DFT results

B2 NiGa [Pm3̄m] (ε_biax = -1% in the (110) plane) was studied in SevenNet-0 (machine-learned potential), where its lowest optical phonon frequency at Γ (imaginary shown as negative) equals 177.6 cm-1.